{"compound": "the gas-phase dissociative electron attachment e⁻ + SiH3(NSi2H6) → SiH2(NSi2H6) + H⁻", "method": "r²SCAN-D4//ωB97X-D3(BJ)", "remark": "not checked against measurements", "0 K thermochemical limit for the reaction [eV]": 3.00}
{"compound": "gas-phase dissociative electron attachment e⁻ + WO2(OEt)2 → WO2(OEt)⁻ + OEt", "method": "B2GP-PLYP-D3(BJ)//ωB97X-D3(BJ)", "remark": "not checked against measurements; a structure keeps a stray imaginary mode", "0 K thermochemical limit for the reaction [eV]": 2.79}
{"compound": "reaction C6F14(g) + e⁻ → CF3CFCF2CF2CF2CF3(g) + F⁻(g)", "system": "parent molecule: perfluorohexane", "method": "r²SCAN-D4//ωB97X-D3(BJ)", "remark": "not checked against measurements", "0 K thermochemical limit for the reaction [eV]": 1.45}
{"compound": "electron-attachment-induced fragmentation of vapor-phase SnH2Cl2 into SnHCl2⁻ and neutral H", "method": "CCSD(T)//ωB97X-D3(BJ)", "remark": "not checked against measurements", "0 K thermochemical limit for the reaction [eV]": -0.21}
{"compound": "the gas-phase dissociative ionization e⁻ + SiH(NH2)3 → Si(NH2)3 + H⁺ + 2 e⁻", "method": "B2GP-PLYP-D3(BJ)//ωB97X-D3(BJ)", "remark": "not checked against measurements", "0 K thermochemical limit for the reaction [eV]": 17.55}
{"compound": "electron-attachment-induced fragmentation of vapor-phase B(SiCl3)Cl2 into B(SiCl3)Cl⁻ and neutral Cl", "method": "r²SCAN-D4//ωB97X-D3(BJ)", "remark": "not checked against measurements; a ground state's spin is unsure", "0 K thermochemical limit for the reaction [eV]": 3.00}
{"compound": "gas-phase dissociative electron attachment e⁻ + InMe3(C2H4) → InMe2(C2H4)⁻ + CH3", "method": "PBE0-D3(BJ)//ωB97X-D3(BJ)", "remark": "not checked against measurements", "0 K thermochemical limit for the reaction [eV]": 1.73}
{"compound": "gas-phase dissociative electron attachment e⁻ + GeH(OMe)2 → GeH(OMe) + OCH3⁻", "method": "r²SCAN-D4//ωB97X-D3(BJ)", "remark": "not checked against measurements", "0 K thermochemical limit for the reaction [eV]": 0.77}
{"compound": "H⁺ fragment ion production via e⁻ + SnH2(NH2) → SnH(NH2) + H⁺ + 2e⁻ in the gas phase", "method": "CCSD(T)//ωB97X-D3(BJ)", "remark": "not checked against measurements", "0 K thermochemical limit for the reaction [eV]": 15.04}
{"compound": "gas-phase ion-pair formation e⁻ + Ge(O)Me → GeO⁻ + CH3⁺ + e⁻", "method": "PBE0-D3(BJ)//ωB97X-D3(BJ)", "remark": "not checked against measurements", "0 K thermochemical limit for the reaction [eV]": 10.34}
{"compound": "gas-phase dissociative electron attachment e⁻ + As(OEt)3 → As(OEt)2 + OEt⁻", "method": "r²SCAN-D4//ωB97X-D3(BJ)", "remark": "not checked against measurements", "0 K thermochemical limit for the reaction [eV]": 1.59}
{"compound": "O⁺ fragment ion production via e⁻ + SO2I2 → SOI2 + O⁺ + 2e⁻ in the gas phase", "method": "r²SCAN-D4//ωB97X-D3(BJ)", "remark": "not checked against measurements", "0 K thermochemical limit for the reaction [eV]": 17.76}